Simulation summary

| formula | symmetry | method | remark | volume [Å³/atom] |
|---|---|---|---|---|
| barium iron hafnium oxide (BaFe2HfO6) | R32 | GGA-PBE | not the ground state | 11.9 |